Calculated properties

We ran rev-vdW-DF2 on surface-bound SiI3N(CH3)2 on silicon-terminated TaSi2(10-12) and found that its nearest-neighbour I_ads–Ta_surf distance is 3.04 Å, its length of the C–N bond in the adsorbed state is 1.48 Å, its length of the N–Si bond in the adsorbed state is 1.76 Å and its longest Si-I bond length in the adsorbate is 2.53 Å.